Simulation summary

formula, case, theory, remark, O K-edge absorption onset at a cross section of 0.25 Mb [eV], intensity-weighted mean energy of the O K-edge absorption (528–548 eV) [eV], "X-ray absorption peak energy Ep (O K edge, 1st of 4 peaks) [eV]", O K-edge NEXAFS peak energy (2nd peak out of 4) [eV], "E_peak (O K-edge absorption, peak 3 of 4) [eV]", O K-edge NEXAFS peak position (4th of 4) [eV]
amorphous InGaZnO₄ generated with a cooling rate of 3 K/ps, "O atom (neighbours Ga at 1.82 Å (which has 4 O), Zn at 1.89 Å (3 O), In at 2.23 Å (6 O); 2.67 Å from the defect) at an O vacancy (charge 0; the missing O was bonded to 1 Ga and 2 Zn; nearest metals Zn at 1.5 Å, Ga at 1.7 Å, Zn at 1.9 Å, Zn at 3.2 Å and Zn at 3.5 Å), broadening of 1 eV, energy axis shifted so the ZnO peak matches experiment", r2SCAN with a full core hole, such values missed their lab check; a learned potential made the glass, 531.80, 538.67, 534.1, 538.0, 541.3, 547.0